First-principles data

3.0×10²¹ cm⁻³ Se-doped SiC (polytype 4H, P63mc, Si-site dopant fraction 6.25%), periodically repeated neutral dopants, k site coordinated by 4 C, r2SCAN lattice constants of the pristine host, site symmetry m, no SOC by LAK on r2SCAN geometries (remark: not checked against measurements; another form is close in energy, and other methods may prefer it; one dopant per cell can't show mixed charge states) → free carriers per dopant in the host bands 0.00
Mo-doped rutile GeO2 (P42/mnm) with 4.17% of the Ge sites substituted (1.5×10²¹ cm⁻³), non-SOC calculation, ordered array of neutral impurities, host at its undoped r2SCAN lattice constants by TASK on r2SCAN geometries (remark: not checked against measurements; one dopant per cell can't show mixed charge states) → free carriers per dopant in the host bands 0.00
GaN:F (P63mc, [F] = 1.2×10²¹ cm⁻³, 2.78% of N sites), q = 0 dopants in a periodic supercell, undoped-host r2SCAN lattice parameters, site symmetry Cs, scalar-relativistic by r2SCAN meta-GGA (remark: not checked against measurements; another form is close in energy, and other methods may prefer it; one dopant per cell can't show mixed charge states) → free carriers per dopant in the host bands 0.00
heavily boron-doped In2O3 (Ia-3) with 6.25% indium-site substitution (1.9×10²¹ cm⁻³), uncharged dopants in a regular array, each next to 6 oxygen atoms, r2SCAN lattice as before doping, point symmetry 1 at the dopant, SOC ignored by r2SCAN meta-GGA (remark: not checked against measurements; another form is close in energy, and other methods may prefer it) → free carriers per dopant in the host bands 0.00
InGaZnO4 (R3m) with Lu on 6.25% of the Ga sites (7.7×10²⁰ cm⁻³), crystal with Ga and Zn in separate layers, periodic array of neutral dopants, at the undoped r2SCAN lattice, no spin-orbit coupling by LAK on r2SCAN geometries (remark: not checked against measurements) → free carriers per dopant in the host bands 0.00
zirconium-doped cubic SrTiO3 (space group Pm-3m), 12.5% Ti-site substitution, 2.1×10²¹ cm⁻³, non-SOC calculation, ordered array of neutral impurities, host at its undoped r2SCAN lattice constants by HSE06 on r2SCAN geometries (remark: not checked against measurements; forms that distort the whole host were lower) → free carriers per dopant in the host bands 0.00, calculated gap between occupied and unoccupied bands of the doped supercell at the sampled k-points 3.429 eV
α-Ga2O3 (R-3c) with Al on 3.12% of the Ga sites (1.3×10²¹ cm⁻³), periodic array of neutral dopants, at the undoped r2SCAN lattice, no spin-orbit coupling by TASK on r2SCAN geometries (remark: not checked against measurements) → free carriers per dopant in the host bands 0.00
Zn2SnO4 (P4122) with Ge replacing 12.5% of the Sn atoms, i.e. 1.5×10²¹ Ge atoms per cm³, non-SOC calculation, ordered array of neutral impurities, host at its undoped r2SCAN lattice constants by LAK on r2SCAN geometries (remark: not checked against measurements) → free carriers per dopant in the host bands 0.00
Mg-doped 3C-SiC (F-43m) with 3.12% of the C sites substituted (1.5×10²¹ cm⁻³), ordered neutral dopants, r2SCAN lattice parameters of the pristine host, site symmetry 3m, spin-orbit coupling neglected by TASK on r2SCAN geometries (remark: not checked against measurements; another form is close in energy, and other methods may prefer it; one dopant per cell can't show mixed charge states) → free carriers per dopant in the host bands 0.00
4H-SiC (P63mc) with Cd on 2.78% of the Si sites (1.3×10²¹ cm⁻³), periodic array of neutral dopants, site beside 4 C (hexagonal), at the undoped r2SCAN lattice, site symmetry 3m, no spin-orbit coupling by LAK on r2SCAN geometries (remark: not checked against measurements; another form is close in energy, and other methods may prefer it; one dopant per cell can't show mixed charge states) → free carriers per dopant in the host bands 0.00
2H-WS2 (P63/mmc) with Cl on 1% of the S sites (3.7×10²⁰ cm⁻³), bulk layered crystal, periodic array of neutral dopants, at the undoped r2SCAN+rVV10 lattice, site symmetry m, no spin-orbit coupling by TASK on r2SCAN+rVV10 geometries (remark: not checked against measurements; another form is close in energy, and other methods may prefer it; one dopant per cell can't show mixed charge states) → free carriers per dopant in the host bands 0.00
SnO2 (P42/mnm) doped on the Sn site at an atomic ratio Te/(Te+Sn) of 4.17% (1.1×10²¹ cm⁻³), non-SOC calculation, ordered array of neutral impurities, host at its undoped r2SCAN lattice constants by HSE06 on r2SCAN geometries (remark: not checked against measurements; one dopant per cell can't show mixed charge states) → free carriers per dopant in the host bands 0.00
Tc-substituted 2H-MoTe2 (P63/mmc, 4.17% of Mo replaced, N_Tc = 5.4×10²⁰ cm⁻³), bulk vdW solid, neutral dopant array, undoped-host lattice parameters from r2SCAN+rVV10, site point group mm2, SOC off by LAK on r2SCAN+rVV10 geometries (remark: not checked against measurements; another form is close in energy, and other methods may prefer it; one dopant per cell can't show mixed charge states) → free carriers per dopant in the host bands 0.00
Ti-doped rutile GeO2 (P42/mnm) with 6.25% of the Ge sites substituted (2.2×10²¹ cm⁻³), non-SOC calculation, ordered array of neutral impurities, host at its undoped r2SCAN lattice constants by LAK on r2SCAN geometries (remark: not checked against measurements) → free carriers per dopant in the host bands 0.00
P63mc 4H-SiC with 1.56% substitution of Si by V (7.6×10²⁰ cm⁻³), periodically repeated neutral dopants, k site coordinated by 4 C, r2SCAN lattice constants of the pristine host, site symmetry m, no SOC by r2SCAN meta-GGA (remark: not checked against measurements; another form is close in energy, and other methods may prefer it; one dopant per cell can't show mixed charge states) → free carriers per dopant in the host bands 0.00
germanium-doped cubic BN (space group F-43m), 1.56% N-site substitution, 1.3×10²¹ cm⁻³, ordered neutral dopants, r2SCAN lattice parameters of the pristine host, site symmetry 3m, spin-orbit coupling neglected by LAK on r2SCAN geometries (remark: not checked against measurements; another form is close in energy, and other methods may prefer it; one dopant per cell can't show mixed charge states) → free carriers per dopant in the host bands 0.00
Ia-3 phase of In2O3 with arsenic incorporated at 3.12% of its indium sites (9.5×10²⁰ dopants per cm³), uncharged dopants in a regular array, each next to 6 oxygen atoms, r2SCAN lattice as before doping, point symmetry 1 at the dopant, SOC ignored by r2SCAN meta-GGA (remark: not checked against measurements; another form is close in energy, and other methods may prefer it; one dopant per cell can't show mixed charge states) → free carriers per dopant in the host bands 0.00
ZnO:Mn (P63mc, [Mn] = 1.2×10²¹ cm⁻³, 2.78% of Zn sites), non-SOC calculation, ordered array of neutral impurities, host at its undoped r2SCAN lattice constants by TASK on r2SCAN geometries (remark: not checked against measurements; one dopant per cell can't show mixed charge states) → free carriers per dopant in the host bands 0.00
bulk InAs (F-43m) in which Sb substitutes for 6.25% of the As (N_Sb = 1.1×10²¹ cm⁻³), neutral dopants in a periodic supercell, lattice constants fixed at the undoped r2SCAN+rVV10 values, without SOC by LAK on r2SCAN geometries (remark: not checked against measurements) → free carriers per dopant in the host bands 0.00
P63mc 4H-SiC with 1.56% substitution of Si by Mg (7.6×10²⁰ cm⁻³), neutral dopant in a periodic supercell, quasi-cubic site with 4 C neighbors, undoped r2SCAN lattice parameters, 3m site symmetry, without SOC by r2SCAN meta-GGA (remark: not checked against measurements; another form is close in energy, and other methods may prefer it; one dopant per cell can't show mixed charge states) → free carriers per dopant in the host bands 0.00
β-phase Ga2O3 (C2/m) at a doping level of 1.6×10²¹ cm⁻³ (Bi substituting for 4.17% of the Ga atoms), uncharged dopants in a regular array, each next to 6 oxygen atoms, r2SCAN lattice as before doping, mirror-only site symmetry, SOC ignored by HSE06 on r2SCAN geometries (remark: not checked against measurements; one dopant per cell can't show mixed charge states) → free carriers per dopant in the host bands 0.00
Re-substituted 2H-MoTe2 (P63/mmc, 3.12% of Mo replaced, N_Re = 4.1×10²⁰ cm⁻³), bulk vdW solid, neutral dopant array, undoped-host lattice parameters from r2SCAN+rVV10, site point group mm2, SOC off by r2SCAN on r2SCAN+rVV10 geometries (remark: not checked against measurements; another form is close in energy, and other methods may prefer it; one dopant per cell can't show mixed charge states) → free carriers per dopant in the host bands 0.00
SnO2 (P42/mnm) with Se on 1.04% of the O sites (5.7×10²⁰ cm⁻³), periodic array of neutral dopants, at the undoped r2SCAN lattice, site symmetry m, no spin-orbit coupling by LAK on r2SCAN geometries (remark: not checked against measurements; another form is close in energy, and other methods may prefer it) → free carriers per dopant in the host bands 0.00
silicon-doped TiO2 in the anatase (I41/amd) structure (Si on 1.56% of Ti sites, 4.6×10²⁰ Si atoms per cm³), non-SOC calculation, ordered array of neutral impurities, host at its undoped r2SCAN lattice constants by r2SCAN meta-GGA (remark: not checked against measurements) → free carriers per dopant in the host bands 0.00
SrTiO3 in the cubic Pm-3m structure with 3.7% of the Ti atoms replaced by Sn (6.2×10²⁰ cm⁻³), non-SOC calculation, ordered array of neutral impurities, host at its undoped r2SCAN lattice constants by TASK on r2SCAN geometries (remark: not checked against measurements; forms that distort the whole host were lower) → free carriers per dopant in the host bands 0.00
Si (Fd-3m) with Pb on 0.781% of the Si sites (3.9×10²⁰ cm⁻³), periodic array of neutral dopants, at the undoped r2SCAN lattice, no spin-orbit coupling by r2SCAN meta-GGA (remark: not checked against measurements) → free carriers per dopant in the host bands 0.00
Ge-doped InAlP2 (P-4m2, 3.12% of Al sites substituted, 3.4×10²⁰ cm⁻³), atomically ordered alloy, neutral dopants on a regular lattice, r2SCAN cell of the dopant-free crystal, SOC off by TASK on r2SCAN geometries (remark: not checked against measurements; one dopant per cell can't show mixed charge states) → free carriers per dopant in the host bands 0.00
Ta-doped rutile GeO2 (P42/mnm) with 6.25% of the Ge sites substituted (2.2×10²¹ cm⁻³), non-SOC calculation, ordered array of neutral impurities, host at its undoped r2SCAN lattice constants by TASK on r2SCAN geometries (remark: not checked against measurements; one dopant per cell can't show mixed charge states) → free carriers per dopant in the host bands 0.00
GaN (P63mc) with F on 6.25% of the N sites (2.7×10²¹ cm⁻³), periodic array of neutral dopants, at the undoped r2SCAN lattice, site symmetry m, no spin-orbit coupling by LAK on r2SCAN geometries (remark: not checked against measurements; another form is close in energy, and other methods may prefer it; one dopant per cell can't show mixed charge states) → free carriers per dopant in the host bands 0.00
HfS2, P-3m1 phase, with 4.17% of Hf replaced by V (6.2 × 10^20 cm^-3), ordered uncharged dopants in a bulk layered crystal, r2SCAN+rVV10-optimized lattice of the undoped material, spin-orbit effects ignored by r2SCAN on r2SCAN+rVV10 geometries (remark: not checked against measurements; one dopant per cell can't show mixed charge states) → free carriers per dopant in the host bands 0.00
Zn2SnO4 (P4122) with Ti replacing 25% of the Sn atoms, i.e. 3.1×10²¹ Ti atoms per cm³, non-SOC calculation, ordered array of neutral impurities, host at its undoped r2SCAN lattice constants by LAK on r2SCAN geometries (remark: not checked against measurements) → free carriers per dopant in the host bands 0.00
titanium-doped Ga2O3 in the α (R-3c) phase (Ti on 6.25% of Ga sites, 2.6×10²¹ Ti atoms per cm³), periodic neutral doping, host r2SCAN lattice, site symmetry 1, without spin-orbit coupling by HSE06 on r2SCAN geometries (remark: not checked against measurements; another form is close in energy, and other methods may prefer it; one dopant per cell can't show mixed charge states) → free carriers per dopant in the host bands 0.00